First-principles data

optB88-vdW//r2SCAN+rVV10 run on clean W(110) surface, reaction [C2H3O2]* + Mo(C6H6)2 → [C2H3O2]Mo(C6H6)* + C6H6 at a full inhibitor layer of acetic acid (bound by AcOH → C2H3O2* + ½ H2; 7.4 per nm²), 1.48 nm² periodic slab model (remark: not checked against measurements; a structure isn't fully relaxed) finished: energy of the adsorbed products relative to the separated reactants = 0.68 eV, reaction energy to the fully separated products, referenced to the separated reactants = 1.20 eV
optB88-vdW//rev-vdW-DF2 run on Al(CH3)3F(a) → Al(CH3)3(a) + F(a) on RhAl(110)-Al/Rh (remark: this method puts whole depositions too far uphill) finished: reaction energy relative to isolated adsorbed species, without coadsorbate interactions = 0.17 eV